Simulation summary

Formula, Case, Functional, Remark, Maxwell-averaged electron ionisation rate coefficient ⟨σv⟩ at T_e = 2 eV [m³/s], Maxwell-averaged electron ionisation rate coefficient ⟨σv⟩ at T_e = 3 eV [m³/s], Maxwell-averaged electron ionisation rate coefficient ⟨σv⟩ at T_e = 5 eV [m³/s], Maxwell-averaged electron ionisation rate coefficient ⟨σv⟩ at T_e = 10 eV [m³/s]
gaseous Si(NH2)(NMe2)3, name: aminotris(dimethylamino)silane, binary-encounter-Bethe (BEB) theory on G0W0 levels//ωB97X-D3(BJ), not checked against measurements, 1.2e-15, 7.9e-15, 4.6e-14, 2.3e-13
gaseous CClBr3, name: tribromochloromethane, binary-encounter-Bethe (BEB) theory on G0W0 levels//ωB97X-D3(BJ), not checked against measurements, 4.9e-16, 4.2e-15, 2.7e-14, 1.4e-13
gaseous GeCl2I, name: dichloroiodogermyl radical, binary-encounter-Bethe (BEB) theory on G0W0 levels//ωB97X-D3(BJ), not checked against measurements, 5.2e-16, 4.2e-15, 2.6e-14, 1.3e-13
gaseous VCl4, name: vanadium tetrachloride, binary-encounter-Bethe (BEB) theory on Hartree-Fock orbitals with an ωB97M-V threshold, not checked against measurements; its ionization threshold is unsure, 1.7e-16, 1.9e-15, 1.5e-14, 9.1e-14
gaseous SnHBr3, name: tribromohydridotin, binary-encounter-Bethe (BEB) theory on G0W0 levels//ωB97X-D3(BJ), not checked against measurements, 4.8e-16, 4.2e-15, 2.8e-14, 1.4e-13
gaseous MnMe(CO), name: carbonyl(methyl)manganese, binary-encounter-Bethe (BEB) theory on G0W0 levels//ωB97X-D3(BJ), not checked against measurements; a structure keeps a stray imaginary mode, 5.3e-16, 3.1e-15, 1.7e-14, 7.7e-14
gaseous BCl(OMe), name: chloro(methoxo)boron, binary-encounter-Bethe (BEB) theory on G0W0 levels//ωB97X-D3(BJ), not checked against measurements, 2.4e-16, 1.9e-15, 1.2e-14, 6.5e-14
gaseous TiPh(OMe)3, name: trimethoxo(phenyl)titanium, binary-encounter-Bethe (BEB) theory on G0W0 levels//ωB97X-D3(BJ), not checked against measurements, 1.1e-15, 8e-15, 4.8e-14, 2.4e-13
gaseous SiEt(OMe), name: ethyl(methoxo)silicon, binary-encounter-Bethe (BEB) theory on G0W0 levels//ωB97X-D3(BJ), not checked against measurements, 5.5e-16, 3.7e-15, 2.2e-14, 1.1e-13
gaseous Ru(chd)(CO)2, "name: dicarbonyl(1,3-cyclohexadiene)ruthenium", binary-encounter-Bethe (BEB) theory on G0W0 levels//ωB97X-D3(BJ), not checked against measurements, 1.2e-15, 7.9e-15, 4.3e-14, 2e-13
gaseous NbS, name: niobium monosulfide, binary-encounter-Bethe (BEB) theory on G0W0 levels//ωB97X-D3(BJ), not checked against measurements, 1.5e-15, 7.8e-15, 3.4e-14, 1.2e-13
gaseous BiI2, name: bismuth diiodide, binary-encounter-Bethe (BEB) theory on G0W0 levels//ωB97X-D3(BJ), not checked against measurements, 1.3e-15, 8.5e-15, 4.2e-14, 1.7e-13
gaseous AlCl2(StBu), name: (tert-butanethiolato)dichloroaluminium, binary-encounter-Bethe (BEB) theory on G0W0 levels//ωB97X-D3(BJ), not checked against measurements, 5.3e-16, 4.7e-15, 3.3e-14, 1.8e-13
gaseous TaF5(NCMe), name: (acetonitrile)pentafluorotantalum, binary-encounter-Bethe (BEB) theory on G0W0 levels//ωB97X-D3(BJ), not checked against measurements, 5.6e-17, 8.9e-16, 9.6e-15, 7.2e-14
gaseous SiH3F, name: fluorosilane, binary-encounter-Bethe (BEB) theory on G0W0 levels//ωB97X-D3(BJ), not checked against measurements, 4.1e-17, 5.1e-16, 4.6e-15, 2.9e-14
gaseous Fe(CO)3, name: tricarbonyliron, binary-encounter-Bethe (BEB) theory on G0W0 levels//ωB97X-D3(BJ), not checked against measurements, 6.2e-16, 3.4e-15, 1.8e-14, 8.5e-14
gaseous TiF4(AsH3), name: (arsine)tetrafluorotitanium, binary-encounter-Bethe (BEB) theory on G0W0 levels//ωB97X-D3(BJ), not checked against measurements, 9.8e-17, 1.2e-15, 1e-14, 6.7e-14
gaseous Te(OH)(OEt), name: ethoxo(hydroxo)tellurium, binary-encounter-Bethe (BEB) theory on G0W0 levels//ωB97X-D3(BJ), not checked against measurements, 6.5e-16, 4.1e-15, 2.3e-14, 1.1e-13
gaseous SiF4(py), name: tetrafluoro(pyridine)silicon, binary-encounter-Bethe (BEB) theory on G0W0 levels//ωB97X-D3(BJ), not checked against measurements, 1.7e-16, 1.8e-15, 1.5e-14, 9.9e-14
gaseous AlCpCl2, name: dichloro(cyclopentadienyl)aluminium, binary-encounter-Bethe (BEB) theory on G0W0 levels//ωB97X-D3(BJ), not checked against measurements, 5.3e-16, 4.5e-15, 2.9e-14, 1.5e-13
gaseous TiF2(NMe2), name: (dimethylamido)difluorotitanium, binary-encounter-Bethe (BEB) theory on G0W0 levels//ωB97X-D3(BJ), not checked against measurements, 3.3e-16, 2.4e-15, 1.6e-14, 8.6e-14
gaseous LaOCl, name: chlorooxolanthanum, binary-encounter-Bethe (BEB) theory on G0W0 levels//ωB97X-D3(BJ), not checked against measurements, 6.2e-16, 4.3e-15, 2.3e-14, 1e-13
gaseous Rh(SiH3)(CO)2, name: dicarbonyl(silyl)rhodium, binary-encounter-Bethe (BEB) theory on G0W0 levels//ωB97X-D3(BJ), not checked against measurements, 8.2e-16, 5.3e-15, 2.9e-14, 1.3e-13
gaseous PHCl, name: chlorohydridophosphorus, binary-encounter-Bethe (BEB) theory on G0W0 levels//ωB97X-D3(BJ), not checked against measurements, 2.4e-16, 1.9e-15, 1.2e-14, 5.9e-14